Simulation summary

formula & symmetry & method & result \\
\hline
Au3Sn2Bi3 & Cmcm & r²SCAN+rVV10 & DOS at the Fermi level (SOC included) 0.37 per eV per atom \\
Ti10BBi6 & P-31m & r²SCAN & DOS at the Fermi level (SOC included) 0.64 per eV per atom \\
CsTlPdF6 & Imma & r²SCAN & DOS at the Fermi level (SOC included) 0.18 per eV per atom \\
Ti2TaV2B6 & Cmmm & r²SCAN & DOS at the Fermi level (SOC included) 0.24 per eV per atom; cohesion energy calculated with SO coupling 6.66 eV/atom \\
Y2Ir5GeB2 & P4/mbm & r²SCAN & DOS at the Fermi level (SOC included) 0.23 per eV per atom \\
Tl3InV2F9 & C2/m & r²SCAN+U & DOS at the Fermi level (SOC included) 0.17 per eV per atom \\
Pt5Ga2Al & Pbam & r²SCAN & DOS at the Fermi level (SOC included) 0.28 per eV per atom \\
SrAuInGa2 & Imm2 & r²SCAN & DOS at the Fermi level (SOC included) 0.33 per eV per atom \\
YBi2WO8 & Cmmm & r²SCAN & DOS at the Fermi level (SOC included) 0.29 per eV per atom \\
MgPdTe & Pnma & r²SCAN & DOS at the Fermi level (SOC included) 0.016 per eV per atom \\
Y6Bi3Sb2Te & C2/m & r²SCAN+rVV10 & DOS at the Fermi level (SOC included) 0.21 per eV per atom \\
Ca2In6Sn & P-3m1 & r²SCAN & DOS at the Fermi level (SOC included) 0.39 per eV per atom \\
Mg2Pt2Zn3 & C2/m & r²SCAN & DOS at the Fermi level (SOC included) 0.22 per eV per atom; cohesion energy calculated with SO coupling 3.13 eV/atom \\
Hf5In3P & P63/mcm & r²SCAN & DOS at the Fermi level (SOC included) 0.52 per eV per atom \\
Ba2ReO3N & Cmcm & r²SCAN & DOS at the Fermi level (SOC included) 0.31 per eV per atom \\
Hf2CoSi2 & P4/mbm & r²SCAN & DOS at the Fermi level (SOC included) 0.10 per eV per atom; cohesion energy calculated with SO coupling 5.94 eV/atom \\